Simulation summary

K2Na3GaBr6 [C2/m]; HSE; calculated bandgap: 4.22 eV
Tl3Pb2CrSe6 [C2/m]; r²SCAN+rVV10; unsigned on-site spin magnetic moment (Cr, w/ SOC): 2.79 μ_B; total spin magnetization with SOC: 1.89 μB per formula unit
K2MnSnCl6 [P-1]; r²SCAN+U+rVV10; unsigned on-site spin magnetic moment (Mn, w/ SOC): 4.47 μ_B
C9H3FMn2O6 [C2/c]; r²SCAN+rVV10; electron density-of-states effective mass: 5.8 m_0; conduction-band effective DOS at 300 K: 3.5e+20 cm^-3; E(next same-spin CB) − E(lowest CB): 0.00 eV; hole eff. mass: 6.5 m_0; hole DOS effective mass: 7.6 m_0; effective valence band density of states (300 K): 5.3e+20 cm^-3
Ga2GeO4 [Ama2]; r²SCAN shifted to the HSE06 gap; static refractive index n(0): 1.85; electronic contribution to the dielectric constant: 3.42; refractive index n (λ = 589 nm): 1.90; optical birefringence (λ → ∞): 0.071; birefringence at 589 nm: 0.079; Abbe number: 25
Ti8Pt3Ag [P4/mmm]; r²SCAN; ratio of absorption cross-section to particle volume for a small sphere suspended in water at wavelengths of 400 to 700 nm: 15 μm²/μm³; ratio of absorption cross-section to particle volume for a small sphere suspended in water at wavelengths of 700 to 1350 nm: 4.2 μm²/μm³
BaSrSi [Pnma]; r²SCAN; average partial charge on barium by Bader partitioning: 1.05 e; average partial charge on strontium by Bader partitioning: 1.28 e; average partial charge on silicon by Bader partitioning: -2.33 e
Cs3Sn2Cl7 [I4/mmm]; r²SCAN+rVV10 shifted to the HSE06 gap; static refractive index n(0): 2.04; electronic contribution to the dielectric constant: 4.16; refractive index n (λ = 589 nm): 2.18; optical birefringence (λ → ∞): 0.165; birefringence at 589 nm: 0.184; direct absorption onset at α = 1 μm⁻¹: 1.74 eV
In3AlN4 [Cm]; r²SCAN; average Bader volume of In: 15.0 Å³; average Bader volume of Al: 4.3 Å³; average Bader volume of N: 16.1 Å³
Y4PNS2 [P2/m]; HSE; calculated bandgap: 0.00 eV
Ba3Pd2Ga2 [Immm]; r²SCAN; ε_1 at 633 nm: -2.9; imaginary dielectric function ε_2(633 nm): 16
Cs2Rb2CdSb2 [R-3m], 121Sb Mössbauer parameters; r²SCAN+rVV10; isomer shift at Sb nuclei (InSb standard): 0.47 mm/s; electric quadrupole interaction parameter eQV_zz for antimony: -6.98 mm/s; main component V_zz of the EFG tensor at Sb: 15.9 ×10²¹ V/m²; quadrupole asymmetry parameter for antimony: 0.00
SrCaAgGe [F-43m]; r²SCAN; free-carrier plasma energy without interband screening: 3.88 eV; lowest plasmon frequency: 8.91 eV; interband threshold energy E_ib: 0.31 eV; localized surface plasmon resonance quality factor −ε_1/ε_2 at 633 nm: 0.13; α_s (opaque sample): 48 %; luminous transmittance of a 10 nm thick film: 29 %
Y4O [Pm-3m]; r²SCAN; elastic modulus c11: 71.3 GPa; elastic modulus c12: 52.2 GPa; elastic modulus c44: 54.9 GPa
Rh4In3Al [P4/mmm]; r²SCAN; bulk elastic modulus: 181 GPa
Li5WBr8 [Cmmm]; r²SCAN+U; net magnetization: 0.00 μ_B/atom